First-principles data

When interstitial O in Ta5N6 in P63/mcm (under 1 bar of O2, if no compound forms) is calculated with r2SCAN+rVV10 on rescaled r2SCAN geometries (remark: not checked against measurements; the real crystal is probably full of vacancies, unlike this ideal one), the log₁₀ solubility of O (O/host atomic ratio) at 100 °C is -13.6, the log₁₀ solubility of O (O/host atomic ratio) at 400 °C is -9.8 and the log₁₀ solubility of O (O/host atomic ratio) at 800 °C is -8.0.